Simulation summary

According to RPBE, P substituting for Ni at the coincidence interface of Si-terminated NiSi2(111) with N-terminated TiN(111) (one solute atom per 0.88 nm², matched at 7:12 surface cells, rotated by 10.9°, TiN strained by -2.8% and -2.8%) (remark: not checked against measurements; an idealized interface, with no sites tried inside the TiN) has a segregation energy at the most stable site, relative to a substitutional site in bulk NiSi2 (negative = favorable segregation) of -2.20 eV.